Simulation summary

Co/Si-terminated CoSi2(110) with adsorbed HCHO; detailed balance with unit sticking on optB88-vdW//rev-vdW-DF2 (remark: the same calculation in rev-vdW-DF2 missed its lab check on binding energies); log10 of the desorption rate constant in s⁻¹ (200 °C) -3.4; log10 of the desorption rate constant in s⁻¹ (300 °C) 0.1; log10 of the desorption rate constant in s⁻¹ (400 °C) 2.6
C6H6 adsorbed on Ru(0001); detailed balance with unit sticking on r2SCAN+rVV10//rev-vdW-DF2 (remark: the same calculation in rev-vdW-DF2 missed its lab check on binding energies); log10 of the desorption rate constant in s⁻¹ (200 °C) -13.7; log10 of the desorption rate constant in s⁻¹ (300 °C) -8.5; log10 of the desorption rate constant in s⁻¹ (400 °C) -4.8